| Crystal | Space group | Theory | Result |
|---|---|---|---|
| BaAcBS4 | P21/m | r²SCAN | E(VB) − E(VB−1) 0.09 eV |
| monoclinic Cl8In2Sr | P2/c | r²SCAN+rVV10 | enthalpy of formation -1.79 eV per atom |
| tetragonal Cu5GaP | P4/mmm | r²SCAN | mean Bader atomic volume of copper 12.0 Å^3; mean Bader atomic volume of gallium 13.7 Å^3; mean Bader atomic volume of phosphorus 15.3 Å^3 |
| monoclinic CuGdSTe | P21/c | r²SCAN | number of 5d electrons per gadolinium atom in filled states 1.9; number of 4f electrons per gadolinium atom in filled states 7.1; centre of gravity of the occupied Gd 4f states with respect to the top of the valence band -5.73 eV; number of 3d electrons per copper atom in filled states 9.8; centre of gravity of the occupied Cu 3d states with respect to the top of the valence band -2.56 eV; number of 5s electrons per tellurium atom in filled states 1.7 |
| orthorhombic NPtSc3 | Pnma | r²SCAN | enthalpy of formation -1.48 eV per atom |
| monoclinic Cu10FeGe5S20Zn4 | C2 | r²SCAN | elastic modulus c11 131 GPa; elastic modulus c12 68.1 GPa; elastic modulus c13 49.7 GPa; elastic modulus c22 113 GPa; elastic modulus c23 69.6 GPa; elastic modulus c33 131 GPa |
| hexagonal CGaMoTi | P63mc | r²SCAN | CIELAB lightness L* 75; CIELAB red-green coordinate a* 1; b* value -4; chroma in the CIE L*a*b* colour space 5 |
| orthorhombic Ca4Pt | Cmce | r²SCAN+rVV10 | ħω_p 2.55 eV; r.m.s. Fermi speed 3.84 ×10⁵ m/s; ρ0 × λ 30.9 ×10⁻¹⁶ Ω m²; min. plasma freq. 2.45 eV; ωp,max 2.66 eV; resistivity × MFP along the best axis 28.3 ×10⁻¹⁶ Ω m² |